DFT results

PBE+D3 predicts that a germanium-on-gallium substitution (GeGa) in ordered In0.5Ga0.5S (R3m, #160) (1 in 7) (remark: doubtful: it includes the strain energy of another functional's geometry) has a substitution energy of 1.61 eV.
DFT (PBE) gives a tungsten-on-molybdenum substitution (WMo) in MoGeSi (I4mm, #107) (1 in 9) a lattice constant a of 3.278 Å, a lattice constant c of 8.084 Å, a mean distance from the doped site to its 10 nearest neighbours of 2.680 Å and a change in volume per atom of 0.075 %.
DFT (PBE) predicts that a nitrogen-on-oxygen substitution (NO) in ZrO2 (Ccce, #68) (under -3.6% of biaxial strain in the (110) plane, 12.5% N) has a lattice constant a of 4.939 Å, a lattice constant b of 5.261 Å, a lattice constant c of 5.090 Å, a mean distance from the doped site to its 10 nearest neighbours of 2.427 Å and a change in volume per atom of 1.243 %.
DFT (PBEsol) predicts that the (110) surface of TiZrCN (P4/mmm) (4.5 Å film) has a surface energy of 1.55 J/m2.
DFT (PBEsol) predicts that the (11-20) surface of β-NaS (P63/mmc) (11.2 Å film) has an electron affinity of 2.92 eV.
SevenNet-0 (machine-learned potential) predicts that a neutral oxygen monovacancy (VO) in IrO2 (P42/mnm, #136) (24-atom cell, Ir-rich) has a defect formation energy of 1.95 eV.
DFT (PBEsol) gives the Pt4Os (10-11) surface (R-3m, #166) (7.1 Å film) a calculated band gap of 0.00 eV.
PW91 predicts that ScIn3Ga2Al2O12 (R3) (remark: doubtful: it includes the strain energy of another functional's geometry) has an energy of formation of -2.24 eV/atom.
rSCAN predicts that a slab model of the (11-20) surface of AgAu (about 7 Å thick, with Pt for the outermost Ag) (remark: doubtful) has a work function of 5.21 eV.
HSE06@PBE predicts that Ca2Be4As3P (Cm) has a calculated band gap of 1.34 eV.
DFT (r2SCAN) predicts that ordered PbSe0.5S0.5 (P4/mmm, #123) has an elastic Debye temperature of 214.3 K.
PBE+D3(BJ) predicts that a 2D sheet of Sn2TiSe6 (C2/m, #12) (1 layer) has a mean distance to the nearest neighbour of 2.636 Å, a height between the outermost atoms of 3.252 Å, a lattice constant a of 3.684 Å and a lattice constant b of 19.75 Å.
hybrid DFT (HSE06) gives the AlYN2 (11-20) surface (R-3m, #166) (6.4 Å film) a calculated smallest direct gap of 2.279 eV.
DFT (LDA) predicts that a neutral titanium monovacancy (VTi) in TiBeB (P-6m2, #187) (24-atom cell) has a density of states within about 0.4 eV of the Fermi level of 0.493 states/eV per atom.
DFT (PBE) gives Nb4CN2 (I-4m2) a density of states within about 0.2 eV of the Fermi level of 0.468 states/eV per atom.
DFT (PBEsol) predicts that Pd3Na (I4/mmm, #139) (remark: doubtful) has a density of states within about 0.4 eV of the Fermi level of 0.907 states/eV per atom.
DFT (PBEsol) predicts that MoNbW4C6 (Cm, #8) has a volume of 10.4 Å³/atom.
DFT (r2SCAN) gives a neutral hydrogen monovacancy (VH) in LuSH (P4/nmm, #129) (24-atom cell) a mean outward shift of the defect site's first shell of neighbours of 0.006 Å and a largest shift of a host atom of 0.067 Å.
DFT (PBEsol) predicts that the (010) surface of Al6P4SbAs (Cm) (11.9 Å film) has an ionization energy of 5.09 eV.
DFT (PBE) gives the ordered PdSi0.5Ge0.5 (010) surface (Pmc21, #26) (12.3 Å film) a density of states within about 0.2 eV of the Fermi level of 0.431 states/eV per atom.
WC gives a sheet of MoSe2 an electron affinity of 3.97 eV.
DFT (PBEsol) gives the Sn2Co (101) surface (I4/mcm, #140) (4.1 Å film) a mean distance to the nearest neighbour of 2.595 Å, a distance between the film's outermost nuclei of 2.745 Å and a shortest distance between two atoms of 2.589 Å.
DFT (r2SCAN) gives the (110) surface of rock-salt LaSb (Fm-3m) (6.8 Å film) (remark: doubtful: it includes the strain energy of another functional's geometry) a surface energy of 1.07 J/m2.
PET-OMat-S (machine-learned potential) predicts that the (100) surface of Ta2Ga3 (P4/m) (22.1 Å film) has a surface energy of 1.44 J/m2.
HSEsol gives a 2D sheet of GePtS2Se2 (P2/m, #10) (1 layer) a calculated smallest direct gap of 1.979 eV.
DFT (LDA) gives HfZrO4 (Pc) a shortest distance between two atoms of 2.022 Å.
DFT (PBEsol) gives the PtLi2Sb (110) surface (F-43m, #216) (9.0 Å film) a calculated band gap of 0.00 eV.
DFT (PBEsol) predicts that a titanium-on-zirconium substitution (TiZr) (site 3 of 3) in Al2Zr5C3 (C2/m, #12) (1 in 15) has a density of states within about 0.4 eV of the Fermi level of 0.357 states/eV per atom.
HSE06@PBE predicts that a 2D sheet of ordered W0.5Mo0.5Se2 (Pmma, #51) (2 layers) has an ionization energy of 5.17 eV.
SCAN gives Ta3B4 (Immm, #71) a density of states within about 0.4 eV of the Fermi level of 0.258 states/eV per atom.
hybrid DFT (HSE06) gives the ordered HgS0.5Se0.5 (11-20) surface (P3m1, #156) (4.3 Å film) a calculated smallest direct gap of 2.306 eV.
DFT (PBE) gives the (010) surface of FeSb2 (Pnnm) (16.3 Å film) a density of states within about 0.2 eV of the Fermi level of 0.843 states/eV per atom, a spin polarisation near the Fermi level of -33.89 % and a largest spin moment on one atom of 2.008 μB.